Computed values

Crystal & Case & Method & Center-to-ligand Ni-C separation [angstrom] & Center-to-ligand Ni-N separation [angstrom] & Smallest angle between two Ni–C bonds at the same Ni atom [°] & Largest C–Ni–C bond angle [°] & Narrowest C–Ni–N angle [°] & Largest C–Ni–N bond angle [°] \\
\hline
gaseous Ni(CO)3(N2)⁺ & doublet, cation of: tricarbonyl(dinitrogen)nickel & ωB97X-D3(BJ) & 1.977 & 2.114 & 101 & 133 & 98 & 132 \\